{"compound": "rock-salt lead(II) telluride", "system": "holes", "method": "HSE06 + SOC", "Seebeck coefficient at 600 K and a carrier concentration of 1e+18 cm⁻³ [μV K⁻¹]": 79, "Seebeck coefficient at 600 K and a carrier concentration of 1e+19 cm⁻³ [μV K⁻¹]": 316, "Seebeck coefficient at 600 K and a carrier concentration of 1e+20 cm⁻³ [μV K⁻¹]": 221, "Seebeck coefficient at 600 K and a carrier concentration of 1e+21 cm⁻³ [μV K⁻¹]": 96}
{"compound": "HfS3", "space_group": "Cmcm", "system": "electrons", "method": "HSE06 + SOC", "Seebeck coefficient at 600 K and a carrier concentration of 1e+18 cm⁻³ [μV K⁻¹]": -580, "Seebeck coefficient at 600 K and a carrier concentration of 1e+19 cm⁻³ [μV K⁻¹]": -382, "Seebeck coefficient at 600 K and a carrier concentration of 1e+20 cm⁻³ [μV K⁻¹]": -188, "Seebeck coefficient at 600 K and a carrier concentration of 1e+21 cm⁻³ [μV K⁻¹]": -61}
{"compound": "BaSrMgP2", "space_group": "Cmc21", "system": "holes", "method": "HSE06 + SOC", "Seebeck coefficient at 600 K and a carrier concentration of 1e+18 cm⁻³ [μV K⁻¹]": 614, "Seebeck coefficient at 600 K and a carrier concentration of 1e+19 cm⁻³ [μV K⁻¹]": 418, "Seebeck coefficient at 600 K and a carrier concentration of 1e+20 cm⁻³ [μV K⁻¹]": 235, "Seebeck coefficient at 600 K and a carrier concentration of 1e+21 cm⁻³ [μV K⁻¹]": 100}
{"compound": "Al2Fe3Si3", "space_group": "P-1", "system": "holes", "method": "r²SCAN + SOC", "remark": "The undoped crystal's own electrons and holes change the coefficient by 10 μV/K or more up to 10¹⁹ per cm³ at 600 K and up to 10²⁰ at 900 K, and the second set's often at heavier doping and lower temperature too. Those values hang on the gap, and on giving electrons and holes the same relaxation time. HSE06 gives these bands a gap of 1.00 eV", "Seebeck coefficient at 600 K and a carrier concentration of 1e+18 cm⁻³ [μV K⁻¹]": 298, "Seebeck coefficient at 600 K and a carrier concentration of 1e+19 cm⁻³ [μV K⁻¹]": 346, "Seebeck coefficient at 600 K and a carrier concentration of 1e+20 cm⁻³ [μV K⁻¹]": 242, "Seebeck coefficient at 600 K and a carrier concentration of 1e+21 cm⁻³ [μV K⁻¹]": 88}
{"compound": "Cd2TeS", "space_group": "I-42d", "system": "holes", "method": "r²SCAN + SOC", "Seebeck coefficient at 600 K and a carrier concentration of 1e+18 cm⁻³ [μV K⁻¹]": 596, "Seebeck coefficient at 600 K and a carrier concentration of 1e+19 cm⁻³ [μV K⁻¹]": 401, "Seebeck coefficient at 600 K and a carrier concentration of 1e+20 cm⁻³ [μV K⁻¹]": 224, "Seebeck coefficient at 600 K and a carrier concentration of 1e+21 cm⁻³ [μV K⁻¹]": 91}
{"compound": "MoTeO6", "space_group": "R-3", "system": "holes", "method": "r²SCAN + SOC", "Seebeck coefficient at 600 K and a carrier concentration of 1e+18 cm⁻³ [μV K⁻¹]": 816, "Seebeck coefficient at 600 K and a carrier concentration of 1e+19 cm⁻³ [μV K⁻¹]": 617, "Seebeck coefficient at 600 K and a carrier concentration of 1e+20 cm⁻³ [μV K⁻¹]": 419, "Seebeck coefficient at 600 K and a carrier concentration of 1e+21 cm⁻³ [μV K⁻¹]": 223}
{"compound": "kesterite Ag2ZnGeS4", "space_group": "I-4", "system": "holes", "method": "r²SCAN + SOC", "Seebeck coefficient at 600 K and a carrier concentration of 1e+18 cm⁻³ [μV K⁻¹]": 743, "Seebeck coefficient at 600 K and a carrier concentration of 1e+19 cm⁻³ [μV K⁻¹]": 545, "Seebeck coefficient at 600 K and a carrier concentration of 1e+20 cm⁻³ [μV K⁻¹]": 350, "Seebeck coefficient at 600 K and a carrier concentration of 1e+21 cm⁻³ [μV K⁻¹]": 169}
{"compound": "Mg5TeSe4", "space_group": "I-4m2", "system": "holes", "method": "r²SCAN + SOC", "Seebeck coefficient at 600 K and a carrier concentration of 1e+18 cm⁻³ [μV K⁻¹]": 699, "Seebeck coefficient at 600 K and a carrier concentration of 1e+19 cm⁻³ [μV K⁻¹]": 500, "Seebeck coefficient at 600 K and a carrier concentration of 1e+20 cm⁻³ [μV K⁻¹]": 302, "Seebeck coefficient at 600 K and a carrier concentration of 1e+21 cm⁻³ [μV K⁻¹]": 100}
{"compound": "Ga2Ir", "space_group": "Cmcm", "system": "mobile electrons", "method": "HSE06 + SOC", "Seebeck coefficient at 600 K and a carrier concentration of 1e+18 cm⁻³ [μV K⁻¹]": 3, "Seebeck coefficient at 600 K and a carrier concentration of 1e+19 cm⁻³ [μV K⁻¹]": 3, "Seebeck coefficient at 600 K and a carrier concentration of 1e+20 cm⁻³ [μV K⁻¹]": 3, "Seebeck coefficient at 600 K and a carrier concentration of 1e+21 cm⁻³ [μV K⁻¹]": 6}
{"compound": "CsNbF6 (cesium hexafluoroniobate(V))", "space_group": "R-3", "system": "holes", "method": "r²SCAN + SOC", "remark": "The holes are so heavy that they may hop rather than move in bands, which the calculation assumes", "Seebeck coefficient at 600 K and a carrier concentration of 1e+18 cm⁻³ [μV K⁻¹]": 931, "Seebeck coefficient at 600 K and a carrier concentration of 1e+19 cm⁻³ [μV K⁻¹]": 733, "Seebeck coefficient at 600 K and a carrier concentration of 1e+20 cm⁻³ [μV K⁻¹]": 535, "Seebeck coefficient at 600 K and a carrier concentration of 1e+21 cm⁻³ [μV K⁻¹]": 336}
{"compound": "BeZnS2", "space_group": "I-42d", "system": "mobile electrons", "method": "r²SCAN + SOC", "Seebeck coefficient at 600 K and a carrier concentration of 1e+18 cm⁻³ [μV K⁻¹]": -488, "Seebeck coefficient at 600 K and a carrier concentration of 1e+19 cm⁻³ [μV K⁻¹]": -294, "Seebeck coefficient at 600 K and a carrier concentration of 1e+20 cm⁻³ [μV K⁻¹]": -140, "Seebeck coefficient at 600 K and a carrier concentration of 1e+21 cm⁻³ [μV K⁻¹]": -65}
{"compound": "TmRh3C", "space_group": "Pm-3m", "system": "electrons", "method": "r²SCAN + SOC", "remark": "The undoped crystal's own electrons and holes change the coefficient by 10 μV/K or more up to 10²¹ per cm³ at 300 K, up to 10²¹ at 600 K and up to 10²¹ at 900 K, and the second set's often at heavier doping and lower temperature too. Those values, of which some even have their sign reversed, hang on the overlap, and on giving electrons and holes the same relaxation time. r2SCAN can close a real gap. In the DFT code and without spin-orbit coupling, HSE06 gives these bands no gap", "Seebeck coefficient at 600 K and a carrier concentration of 1e+18 cm⁻³ [μV K⁻¹]": -8, "Seebeck coefficient at 600 K and a carrier concentration of 1e+19 cm⁻³ [μV K⁻¹]": -9, "Seebeck coefficient at 600 K and a carrier concentration of 1e+20 cm⁻³ [μV K⁻¹]": -12, "Seebeck coefficient at 600 K and a carrier concentration of 1e+21 cm⁻³ [μV K⁻¹]": -27}
{"compound": "AgBSe2", "space_group": "I-42d", "system": "mobile electrons", "method": "r²SCAN + SOC", "Seebeck coefficient at 600 K and a carrier concentration of 1e+18 cm⁻³ [μV K⁻¹]": -486, "Seebeck coefficient at 600 K and a carrier concentration of 1e+19 cm⁻³ [μV K⁻¹]": -292, "Seebeck coefficient at 600 K and a carrier concentration of 1e+20 cm⁻³ [μV K⁻¹]": -130, "Seebeck coefficient at 600 K and a carrier concentration of 1e+21 cm⁻³ [μV K⁻¹]": -94}
{"compound": "BiSrF5", "space_group": "C2/c", "system": "mobile electrons", "method": "r²SCAN + SOC", "Seebeck coefficient at 600 K and a carrier concentration of 1e+18 cm⁻³ [μV K⁻¹]": -768, "Seebeck coefficient at 600 K and a carrier concentration of 1e+19 cm⁻³ [μV K⁻¹]": -569, "Seebeck coefficient at 600 K and a carrier concentration of 1e+20 cm⁻³ [μV K⁻¹]": -371, "Seebeck coefficient at 600 K and a carrier concentration of 1e+21 cm⁻³ [μV K⁻¹]": -175}
{"compound": "AlInAg2Te4", "space_group": "I-4", "system": "holes", "method": "HSE06 + SOC", "Seebeck coefficient at 600 K and a carrier concentration of 1e+18 cm⁻³ [μV K⁻¹]": 566, "Seebeck coefficient at 600 K and a carrier concentration of 1e+19 cm⁻³ [μV K⁻¹]": 370, "Seebeck coefficient at 600 K and a carrier concentration of 1e+20 cm⁻³ [μV K⁻¹]": 190, "Seebeck coefficient at 600 K and a carrier concentration of 1e+21 cm⁻³ [μV K⁻¹]": 67}
{"compound": "Ba2SiS4", "space_group": "P21/m", "system": "electrons", "method": "HSE06 + SOC", "Seebeck coefficient at 600 K and a carrier concentration of 1e+18 cm⁻³ [μV K⁻¹]": -652, "Seebeck coefficient at 600 K and a carrier concentration of 1e+19 cm⁻³ [μV K⁻¹]": -454, "Seebeck coefficient at 600 K and a carrier concentration of 1e+20 cm⁻³ [μV K⁻¹]": -262, "Seebeck coefficient at 600 K and a carrier concentration of 1e+21 cm⁻³ [μV K⁻¹]": -98}
{"compound": "Bi2Ba2O5", "space_group": "P4/mmm", "system": "mobile electrons", "method": "r²SCAN + SOC", "remark": "The undoped crystal's own electrons and holes change the coefficient by 10 μV/K or more up to 10²⁰ per cm³ at 300 K, up to 10²⁰ at 600 K and up to 10²¹ at 900 K, and the second set's often at heavier doping and lower temperature too. Those values hang on the overlap, and on giving electrons and holes the same relaxation time. r2SCAN can close a real gap. HSE06 gives these bands no gap", "Seebeck coefficient at 600 K and a carrier concentration of 1e+18 cm⁻³ [μV K⁻¹]": -26, "Seebeck coefficient at 600 K and a carrier concentration of 1e+19 cm⁻³ [μV K⁻¹]": -26, "Seebeck coefficient at 600 K and a carrier concentration of 1e+20 cm⁻³ [μV K⁻¹]": -29, "Seebeck coefficient at 600 K and a carrier concentration of 1e+21 cm⁻³ [μV K⁻¹]": -34}
{"compound": "HoCuGe", "space_group": "P63/mmc", "system": "electrons", "method": "r²SCAN + SOC", "remark": "The undoped crystal's own electrons and holes change the coefficient by 10 μV/K or more up to 10²¹ per cm³ at 300 K, up to 10²¹ at 600 K and up to 10²¹ at 900 K, and the second set's often at heavier doping and lower temperature too. Those values hang on the overlap, and on giving electrons and holes the same relaxation time. r2SCAN can close a real gap. In the DFT code and without spin-orbit coupling, HSE06 gives these bands no gap", "Seebeck coefficient at 600 K and a carrier concentration of 1e+18 cm⁻³ [μV K⁻¹]": -25, "Seebeck coefficient at 600 K and a carrier concentration of 1e+19 cm⁻³ [μV K⁻¹]": -25, "Seebeck coefficient at 600 K and a carrier concentration of 1e+20 cm⁻³ [μV K⁻¹]": -26, "Seebeck coefficient at 600 K and a carrier concentration of 1e+21 cm⁻³ [μV K⁻¹]": -30}
{"compound": "CaAu2F12", "space_group": "P-4m2", "system": "holes", "method": "HSE06 + SOC", "remark": "The holes are so heavy that they may hop rather than move in bands, which the calculation assumes", "Seebeck coefficient at 600 K and a carrier concentration of 1e+18 cm⁻³ [μV K⁻¹]": 784, "Seebeck coefficient at 600 K and a carrier concentration of 1e+19 cm⁻³ [μV K⁻¹]": 586, "Seebeck coefficient at 600 K and a carrier concentration of 1e+20 cm⁻³ [μV K⁻¹]": 388, "Seebeck coefficient at 600 K and a carrier concentration of 1e+21 cm⁻³ [μV K⁻¹]": 194}
{"compound": "NbYCa2O6", "space_group": "P21/c", "system": "holes", "method": "r²SCAN + SOC", "Seebeck coefficient at 600 K and a carrier concentration of 1e+18 cm⁻³ [μV K⁻¹]": 825, "Seebeck coefficient at 600 K and a carrier concentration of 1e+19 cm⁻³ [μV K⁻¹]": 627, "Seebeck coefficient at 600 K and a carrier concentration of 1e+20 cm⁻³ [μV K⁻¹]": 428, "Seebeck coefficient at 600 K and a carrier concentration of 1e+21 cm⁻³ [μV K⁻¹]": 230}
{"compound": "NaTbSe2", "space_group": "R-3m", "system": "holes", "method": "r²SCAN + SOC", "Seebeck coefficient at 600 K and a carrier concentration of 1e+18 cm⁻³ [μV K⁻¹]": 607, "Seebeck coefficient at 600 K and a carrier concentration of 1e+19 cm⁻³ [μV K⁻¹]": 411, "Seebeck coefficient at 600 K and a carrier concentration of 1e+20 cm⁻³ [μV K⁻¹]": 231, "Seebeck coefficient at 600 K and a carrier concentration of 1e+21 cm⁻³ [μV K⁻¹]": 89}
{"compound": "Cu4SnP10", "space_group": "R3m", "system": "electrons", "method": "r²SCAN + SOC", "remark": "The undoped crystal's own electrons and holes change the coefficient by 10 μV/K or more up to 10¹⁹ per cm³ at 900 K, and the second set's often at heavier doping and lower temperature too. Those values hang on the gap, and on giving electrons and holes the same relaxation time. r2SCAN usually makes a gap too narrow. HSE06 gives these bands a gap of 1.04 eV", "Seebeck coefficient at 600 K and a carrier concentration of 1e+18 cm⁻³ [μV K⁻¹]": -482, "Seebeck coefficient at 600 K and a carrier concentration of 1e+19 cm⁻³ [μV K⁻¹]": -304, "Seebeck coefficient at 600 K and a carrier concentration of 1e+20 cm⁻³ [μV K⁻¹]": -164, "Seebeck coefficient at 600 K and a carrier concentration of 1e+21 cm⁻³ [μV K⁻¹]": -68}
{"compound": "Zn4P6N12Se", "space_group": "I-43m", "system": "holes", "method": "r²SCAN + SOC", "Seebeck coefficient at 600 K and a carrier concentration of 1e+18 cm⁻³ [μV K⁻¹]": 826, "Seebeck coefficient at 600 K and a carrier concentration of 1e+19 cm⁻³ [μV K⁻¹]": 628, "Seebeck coefficient at 600 K and a carrier concentration of 1e+20 cm⁻³ [μV K⁻¹]": 430, "Seebeck coefficient at 600 K and a carrier concentration of 1e+21 cm⁻³ [μV K⁻¹]": 233}
{"compound": "Al4SrSb2O12", "space_group": "I4/m", "system": "holes", "method": "HSE06 + SOC", "Seebeck coefficient at 600 K and a carrier concentration of 1e+18 cm⁻³ [μV K⁻¹]": 651, "Seebeck coefficient at 600 K and a carrier concentration of 1e+19 cm⁻³ [μV K⁻¹]": 453, "Seebeck coefficient at 600 K and a carrier concentration of 1e+20 cm⁻³ [μV K⁻¹]": 258, "Seebeck coefficient at 600 K and a carrier concentration of 1e+21 cm⁻³ [μV K⁻¹]": 84}
{"compound": "AgNa2Sb", "space_group": "Cmcm", "system": "mobile electrons", "method": "HSE06 + SOC", "Seebeck coefficient at 600 K and a carrier concentration of 1e+18 cm⁻³ [μV K⁻¹]": -562, "Seebeck coefficient at 600 K and a carrier concentration of 1e+19 cm⁻³ [μV K⁻¹]": -366, "Seebeck coefficient at 600 K and a carrier concentration of 1e+20 cm⁻³ [μV K⁻¹]": -180, "Seebeck coefficient at 600 K and a carrier concentration of 1e+21 cm⁻³ [μV K⁻¹]": -56}
{"compound": "Mg2TeO5", "space_group": "C2/c", "system": "mobile electrons", "method": "HSE06 + SOC", "Seebeck coefficient at 600 K and a carrier concentration of 1e+18 cm⁻³ [μV K⁻¹]": -482, "Seebeck coefficient at 600 K and a carrier concentration of 1e+19 cm⁻³ [μV K⁻¹]": -287, "Seebeck coefficient at 600 K and a carrier concentration of 1e+20 cm⁻³ [μV K⁻¹]": -117}
{"compound": "zircon-type terbium(III) arsenate", "system": "mobile electrons", "method": "r²SCAN + SOC", "Seebeck coefficient at 600 K and a carrier concentration of 1e+18 cm⁻³ [μV K⁻¹]": -485, "Seebeck coefficient at 600 K and a carrier concentration of 1e+19 cm⁻³ [μV K⁻¹]": -290, "Seebeck coefficient at 600 K and a carrier concentration of 1e+20 cm⁻³ [μV K⁻¹]": -119}
{"compound": "Ti2La2O5Se2", "space_group": "C2/m", "system": "holes", "method": "r²SCAN + SOC", "remark": "The undoped crystal's own electrons and holes change the coefficient by 10 μV/K or more up to 10¹⁸ per cm³ at 900 K, and the second set's often at heavier doping and lower temperature too. Those values hang on the gap, and on giving electrons and holes the same relaxation time. r2SCAN usually makes a gap too narrow. HSE06 gives these bands a gap of 1.50 eV", "Seebeck coefficient at 600 K and a carrier concentration of 1e+18 cm⁻³ [μV K⁻¹]": 545, "Seebeck coefficient at 600 K and a carrier concentration of 1e+19 cm⁻³ [μV K⁻¹]": 348, "Seebeck coefficient at 600 K and a carrier concentration of 1e+20 cm⁻³ [μV K⁻¹]": 157, "Seebeck coefficient at 600 K and a carrier concentration of 1e+21 cm⁻³ [μV K⁻¹]": 64}
{"compound": "Mo2Se3S", "space_group": "P3m1", "system": "mobile electrons", "method": "HSE06 + SOC", "Seebeck coefficient at 600 K and a carrier concentration of 1e+18 cm⁻³ [μV K⁻¹]": -624, "Seebeck coefficient at 600 K and a carrier concentration of 1e+19 cm⁻³ [μV K⁻¹]": -427, "Seebeck coefficient at 600 K and a carrier concentration of 1e+20 cm⁻³ [μV K⁻¹]": -238, "Seebeck coefficient at 600 K and a carrier concentration of 1e+21 cm⁻³ [μV K⁻¹]": -104}
{"compound": "anti-K2NiF4-type Ca4P2O", "system": "holes", "method": "r²SCAN + SOC", "Seebeck coefficient at 600 K and a carrier concentration of 1e+18 cm⁻³ [μV K⁻¹]": 645, "Seebeck coefficient at 600 K and a carrier concentration of 1e+19 cm⁻³ [μV K⁻¹]": 448, "Seebeck coefficient at 600 K and a carrier concentration of 1e+20 cm⁻³ [μV K⁻¹]": 261, "Seebeck coefficient at 600 K and a carrier concentration of 1e+21 cm⁻³ [μV K⁻¹]": 109}
{"compound": "Sc2Ba3S6", "space_group": "I4/mmm", "system": "holes", "method": "HSE06 + SOC", "Seebeck coefficient at 600 K and a carrier concentration of 1e+18 cm⁻³ [μV K⁻¹]": 547, "Seebeck coefficient at 600 K and a carrier concentration of 1e+19 cm⁻³ [μV K⁻¹]": 350, "Seebeck coefficient at 600 K and a carrier concentration of 1e+20 cm⁻³ [μV K⁻¹]": 160, "Seebeck coefficient at 600 K and a carrier concentration of 1e+21 cm⁻³ [μV K⁻¹]": 54}
{"compound": "CsGaHP3O10", "space_group": "C2", "system": "holes", "method": "r²SCAN + SOC", "remark": "The holes are so heavy that they may hop rather than move in bands, which the calculation assumes", "Seebeck coefficient at 600 K and a carrier concentration of 1e+18 cm⁻³ [μV K⁻¹]": 813, "Seebeck coefficient at 600 K and a carrier concentration of 1e+19 cm⁻³ [μV K⁻¹]": 614, "Seebeck coefficient at 600 K and a carrier concentration of 1e+20 cm⁻³ [μV K⁻¹]": 416, "Seebeck coefficient at 600 K and a carrier concentration of 1e+21 cm⁻³ [μV K⁻¹]": 214}